When the gas-phase dissociative ionization e⁻ + Sn(OtBu)3 → Sn(OtBu)2⁺ + OtBu + 2 e⁻ is calculated with B2GP-PLYP-D3(BJ)//ωB97X-D3(BJ) (remark: not checked against measurements), the thermochemical threshold at 0 K is 9.98 eV.